Calculated properties

We ran r²SCAN-D4//ωB97X-D3(BJ) on the gas-phase dissociative ionization e⁻ + BCl2(NH2) → BCl2⁺ + NH2 + 2 e⁻ (remark: not checked against measurements) and found that its E_th (thermochemical, 0 K) is 12.93 eV.
We ran PBE0-D3(BJ)//ωB97X-D3(BJ) on the gas-phase ion-pair formation e⁻ + TeMe(SMe) → Te(SMe)⁻ + CH3⁺ + e⁻ (remark: not checked against measurements) and found that its E_th (thermochemical, 0 K) is 10.24 eV.
We ran B2GP-PLYP-D3(BJ)//ωB97X-D3(BJ) on the gas-phase dissociative ionization e⁻ + HMe-amd → Me-amd⁺ (rearranged) + H + 2 e⁻ (parent molecule: N,N'-dimethylacetamidine) (remark: this method's mean absolute error is over its lab check's limit) and found that its E_th (thermochemical, 0 K) is 12.15 eV.
We ran CCSD(T)//ωB97X-D3(BJ) on the gas-phase dissociative ionization e⁻ + In(vinyl)3 → In(vinyl)2 + C2H3⁺ + 2 e⁻ (remark: not checked against measurements) and found that its E_th (thermochemical, 0 K) is 11.76 eV.
When dissociative ionization of gas-phase HfFCl3 by electron impact to give HfFCl2⁺ + Cl + 2e⁻ is calculated with PBE0-D3(BJ)//ωB97X-D3(BJ) (remark: not checked against measurements), the E_th (thermochemical, 0 K) is 13.05 eV.
We ran CCSD(T)//ωB97X-D3(BJ) on the gas-phase dissociative electron attachment e⁻ + SiFBr3 → SiBr3 + F⁻ (remark: not checked against measurements) and found that its E_th (thermochemical, 0 K) is 3.11 eV.
When the gas-phase dissociative electron attachment e⁻ + ReOBr → ReO⁻ + Br is calculated with PBE0-D3(BJ)//ωB97X-D3(BJ) (remark: not checked against measurements), the E_th (thermochemical, 0 K) is 2.63 eV.
We ran PBE0-D3(BJ)//ωB97X-D3(BJ) on the gas-phase dissociative electron attachment e⁻ + GaHCl → GaCl⁻ + H (remark: not checked against measurements) and found that its E_th (thermochemical, 0 K) is 0.70 eV.
We ran ωB97M-V//ωB97X-D3(BJ) on the gas-phase dissociative electron attachment e⁻ + ZnH(NHtBu) → ZnH⁻ + NHtBu (remark: not checked against measurements) and found that its E_th (thermochemical, 0 K) is 2.54 eV.
When the Br-loss channel forming ZrOBr⁻ in DEA to gaseous ZrOBr2 is calculated with B2GP-PLYP-D3(BJ)//ωB97X-D3(BJ) (remark: not checked against measurements), the E_th (thermochemical, 0 K) is 2.97 eV.
When the gas-phase dissociative ionization e⁻ + Bi(SiH3)3 → Bi(SiH3)2 + SiH3⁺ + 2 e⁻ is calculated with B2GP-PLYP-D3(BJ)//ωB97X-D3(BJ) (remark: not checked against measurements), the E_th (thermochemical, 0 K) is 10.33 eV.
When dissociative ionization of gas-phase Mo(O)HCl by electron impact to give MoOCl⁺ + H + 2e⁻ is calculated with r²SCAN-D4//ωB97X-D3(BJ) (remark: not checked against measurements), the E_th (thermochemical, 0 K) is 11.24 eV.